Calculations on perovskite CaTiO3 with 3 Nd for Ca and 3 Al for Ti in 8 formula units (one quasi-random cell, stress-free, space group P1, pseudocubic axes a ≤ b ≤ c) with DFT (LDA) (remark: the same calculation in PBEsol on the r2SCAN+rVV10 structure missed its lab check) yield an a-axis high-frequency permittivity ε_∞ of 5.41, an electronic dielectric constant ε_∞ along b of 5.50 and an electronic (ion-clamped) permittivity along c of 5.32.
Calculations on CaTiO3 (perovskite, 8 f.u.) with Bi-for-Ca substitution (×2) and Ca vacancy (×1) (unstressed, most stable arrangement identified, Pm space group, pseudo-cubic notation with a ≤ b ≤ c) with DFT-PBEsol (remark: the same calculation in PBEsol on the r2SCAN+rVV10 structure missed its lab check) yield an a-axis high-frequency permittivity ε_∞ of 6.72, an electronic dielectric constant ε_∞ along b of 6.51 and an electronic (ion-clamped) permittivity along c of 6.65.
Calculations on the perovskite phase of KTaO3 (Amm2 phase, (110) film biaxially strained by -2%, pseudocubic setting with a ≤ b) with DFT-PBEsol (remark: the same calculation in PBEsol on the r2SCAN+rVV10 structure missed its lab check) yield an a-axis high-frequency permittivity ε_∞ of 5.45, an electronic dielectric constant ε_∞ along b of 5.45 and an electronic (ion-clamped) permittivity along c of 5.39.
Calculations on rutile TiO2 with 1 Pb for Ti and 2 Ta for Ti in 16 formula units (lowest arrangement found, stress-free, space group P1, the ideal rutile cell's axes a ≤ b) with DFT-PBEsol (remark: the same calculation in PBEsol on the r2SCAN+rVV10 structure missed its lab check; the rutile cell can't hold a distortion that may lower it; the gap is narrow, which makes responses unsure) yield an a-axis high-frequency permittivity ε_∞ of 7.24, an electronic dielectric constant ε_∞ along b of 7.26 and an electronic (ion-clamped) permittivity along c of 8.40.
Calculations on a (101)-oriented TiO2/ZrO2 superlattice in the rutile structure (alternating blocks of 3 and 1 cation layers, unstressed cell, P21/c, crystallographic axes of ideal rutile) with PBEsol on r²SCAN+rVV10 geometries (remark: this method missed its lab check; the rutile cell can't hold a distortion that may lower it) yield an a-axis high-frequency permittivity ε_∞ of 6.54, an electronic dielectric constant ε_∞ along b of 6.71 and an electronic (ion-clamped) permittivity along c of 7.63.
With DFT-PBEsol, we obtain for a (111) superlattice of perovskite CaTiO3 and CaZrO3 (1 and 1 cation planes in turn, stress-free, space group P21/c, pseudocubic axes a ≤ b ≤ c) (remark: the same calculation in PBEsol on the r2SCAN+rVV10 structure missed its lab check) an a-axis high-frequency permittivity ε_∞ of 5.34, an electronic dielectric constant ε_∞ along b of 5.39 and an electronic (ion-clamped) permittivity along c of 5.39.
With DFT-PBEsol, we obtain for perovskite KTaO3 with 2 Na for K in 8 formula units (one quasi-random cell, stress-free, space group P4/mmm, pseudocubic axes a ≤ b ≤ c) (remark: the same calculation in PBEsol on the r2SCAN+rVV10 structure missed its lab check) an a-axis high-frequency permittivity ε_∞ of 5.40, an electronic dielectric constant ε_∞ along b of 5.40 and an electronic (ion-clamped) permittivity along c of 5.40.
With DFT (LDA), we obtain for perovskite BaTiO3 with 2 K for Ba and 2 Nb for Ti per 8 formula units (SG Cm, 1 SQS, stress = 0, pseudocubic a ≤ b ≤ c) (remark: the same calculation in PBEsol on the r2SCAN+rVV10 structure missed its lab check) an a-axis high-frequency permittivity ε_∞ of 6.16, an electronic dielectric constant ε_∞ along b of 6.16 and an electronic (ion-clamped) permittivity along c of 5.87.